Task: estimate the LAK on r2SCAN geometries result for an O atom (bonded to 3 In and 1 Ga; 3.02 Å from the defect) at interstitial H (charge -1; as a hydroxyl; nearest metals Zn at 2.5 Å, In at 2.5 Å, In at 2.5 Å, In at 2.7 Å and Zn at 2.9 Å) in amorphous In-Ga-Zn oxide (In:Ga:Zn = 4:2:3) (remark: such values missed their lab check; a learned potential made the glass; it may ionize in a larger cell; metals trap two of the electrons, and in HSE06 such forms are almost never as stable as charge +1).
Answer: quadrupole coupling C_Q of ¹⁷O 2.00 MHz

Task: estimate the LAK on r2SCAN geometries result for an O atom (bonded to 2 In and 1 Zn; 3.44 Å from the defect) at an O vacancy (charge +2; the missing O was bonded to 3 In; nearest metals In at 2.3 Å, In at 2.5 Å, In at 2.7 Å, In at 3.2 Å and Ga at 3.5 Å) in amorphous InGaZnO4 quenched at 270 K/ps (remark: such values missed their lab check; a learned potential made the glass).
Answer: quadrupole coupling C_Q of ¹⁷O 4.44 MHz

Task: estimate the LAK on r2SCAN geometries result for an O atom (bonded to 4 In at 2.15 to 2.21 Å) in amorphous indium gallium zinc oxide with an atomic ratio of In:Ga:Zn = 4:1:1 (quenched, defect-free, sample ID 4) (remark: such values missed their lab check; a learned potential made the glass).
Answer: quadrupole coupling C_Q of ¹⁷O 2.07 MHz

Q: What does HSE06 on r2SCAN geometries give for an O atom (bonded to 2 In, 1 Ga and 1 Zn; 2.48 Å from the defect) at interstitial H (charge -1; as a hydroxyl; nearest metals In at 2.6 Å, Ga at 2.7 Å, In at 2.7 Å, In at 2.7 Å and In at 2.8 Å) in amorphous indium gallium zinc oxide with an atomic ratio of In:Ga:Zn = 10:1:1 (remark: such values missed their lab check; a learned potential made the glass; it may ionize in a larger cell; metals trap two of the electrons, and in HSE06 such forms are almost never as stable as charge +1)?
A: The quadrupole coupling C_Q of ¹⁷O is -2.58 MHz.

Q: What does LAK on r2SCAN geometries give for an O atom (bonded to 3 Ga; 3.50 Å from the defect) at interstitial H (charge +1; as a hydroxyl; nearest metals Ga at 2.5 Å, Ga at 2.6 Å, In at 2.9 Å, In at 3.3 Å and Zn at 3.5 Å) in amorphous indium gallium zinc oxide with an atomic ratio of In:Ga:Zn = 1:3:2 (remark: such values missed their lab check; a learned potential made the glass)?
A: The quadrupole coupling C_Q of ¹⁷O is 5.03 MHz.

Q: What does LAK on r2SCAN geometries give for an O atom (bonded to 1 Ga and 3 Zn; 3.64 Å from the defect) at interstitial H (charge -1; as H on metal; nearest metals Zn at 1.7 Å, Zn at 2.0 Å, Zn at 2.2 Å, Zn at 3.0 Å and Ga at 3.2 Å) in gallium zinc oxide (amorphous, 1 Ga per 5 Zn) (remark: such values missed their lab check; a learned potential made the glass; usually not the lowest form at this charge)?
A: The quadrupole coupling C_Q of ¹⁷O is 2.69 MHz.

Q: What does HSE06 on r2SCAN geometries give for an O atom (bonded to 2 In and 2 Ga; 3.49 Å from the defect) at an O vacancy (charge 0; the missing O was bonded to 2 In and 1 Ga; nearest metals In at 1.6 Å, In at 1.8 Å, In at 2.7 Å, Ga at 2.8 Å and Ga at 3.4 Å) in amorphous indium gallium zinc oxide with an atomic ratio of In:Ga:Zn = 2:1:1 (remark: such values missed their lab check; a learned potential made the glass)?
A: The quadrupole coupling C_Q of ¹⁷O is -2.63 MHz.

Q: What does DFT-r2SCAN give for an O atom (bonded to 4 Zn; 2.70 Å from the defect) at interstitial H (charge -1; as H on metal; nearest metals Zn at 1.7 Å, In at 2.1 Å, Zn at 2.3 Å, Ga at 2.6 Å and In at 3.2 Å) in amorphous In-Ga-Zn oxide (In:Ga:Zn = 1:1:2) (remark: such values missed their lab check; a learned potential made the glass; usually not the lowest form at this charge)?
A: The quadrupole coupling C_Q of ¹⁷O is -2.28 MHz and the field-gradient asymmetry η is 0.62.

Task: estimate the DFT-r2SCAN result for an O atom (bonded to 1 In, 1 Ga and 2 Zn; 2.77 Å from the defect) at an O vacancy holding one H (charge +1; as H on metal; the missing O was bonded to 1 In and 3 Zn; nearest metals Zn at 2.0 Å, In at 2.1 Å, Zn at 2.4 Å, Zn at 2.5 Å and Zn at 3.4 Å) in amorphous indium gallium zinc oxide with an atomic ratio of In:Ga:Zn = 3:1:2 (remark: such values missed their lab check; a learned potential made the glass).
Answer: quadrupole coupling C_Q of ¹⁷O 2.66 MHz and field-gradient asymmetry η 0.32

Task: estimate the r2SCAN with semicore states result for an O atom (bonded to 4 In at 2.14 to 2.32 Å) in indium zinc oxide (amorphous, 5 In per 1 Zn) (quenched, defect-free, sample ID 1) (remark: such values missed their lab check; a learned potential made the glass).
Answer: quadrupole coupling C_Q of ¹⁷O -1.78 MHz

Q: What does LAK on r2SCAN geometries give for an O atom (bonded to 4 Zn; 3.55 Å from the defect) at an O vacancy holding one H (charge -1; as H on metal; the missing O was bonded to 1 Ga and 2 Zn; nearest metals Zn at 1.6 Å, Zn at 1.7 Å, Zn at 2.1 Å, Zn at 2.2 Å and Zn at 3.3 Å) in amorphous indium gallium zinc oxide with an atomic ratio of In:Ga:Zn = 1:1:4 (remark: such values missed their lab check; a learned potential made the glass; it may ionize in a larger cell; metals trap two of the electrons, and in HSE06 such forms are almost never as stable as charge +1; includes a lasting rearrangement of the glass)?
A: The quadrupole coupling C_Q of ¹⁷O is 2.38 MHz.

Task: estimate the DFT-r2SCAN result for an O atom (bonded to 1 In, 1 Ga and 1 Zn at 1.84 to 2.05 Å) in amorphous indium gallium zinc oxide with an atomic ratio of In:Ga:Zn = 1:2:1 (quenched, defect-free, sample ID 2) (remark: such values missed their lab check; a learned potential made the glass).
Answer: quadrupole coupling C_Q of ¹⁷O 5.61 MHz and field-gradient asymmetry η 0.54

Q: What does DFT-r2SCAN give for an O atom (bonded to 1 In and 2 Ga at 1.84 to 2.18 Å) in indium gallium oxide (amorphous, 1 In per 1 Ga) (quenched, defect-free, sample ID 1) (remark: such values missed their lab check; a learned potential made the glass)?
A: The quadrupole coupling C_Q of ¹⁷O is 5.46 MHz and the field-gradient asymmetry η is 0.78.

Q: What does LAK on r2SCAN geometries give for an O atom (bonded to 1 In and 2 Ga at 1.85 to 2.17 Å) in amorphous indium gallium zinc oxide with an atomic ratio of In:Ga:Zn = 5:1:6 (quenched, defect-free, sample ID 3) (remark: such values missed their lab check; a learned potential made the glass)?
A: The quadrupole coupling C_Q of ¹⁷O is 5.34 MHz.

Q: What does HSE06 on r2SCAN geometries give for an O atom (bonded to 3 In; 2.77 Å from the defect) at an O vacancy holding one H (charge +1; as H on metal; the missing O was bonded to 1 Ga and 2 Zn; nearest metals Ga at 1.9 Å, Zn at 2.0 Å, Zn at 2.3 Å, In at 3.0 Å and Ga at 3.4 Å) in amorphous indium gallium zinc oxide with an atomic ratio of In:Ga:Zn = 5:1:3 (remark: such values missed their lab check; a learned potential made the glass)?
A: The quadrupole coupling C_Q of ¹⁷O is 5.85 MHz.

Q: What does HSE06 on r2SCAN geometries give for an O atom (bonded to 3 In and 1 Zn; 3.94 Å from the defect) at an O vacancy (charge 0; the missing O was bonded to 3 In; nearest metals In at 1.8 Å, In at 1.9 Å, In at 2.5 Å, In at 3.2 Å and Zn at 3.5 Å) in amorphous indium gallium zinc oxide with an atomic ratio of In:Ga:Zn = 2:1:2 (remark: such values missed their lab check; a learned potential made the glass)?
A: The quadrupole coupling C_Q of ¹⁷O is -2.67 MHz.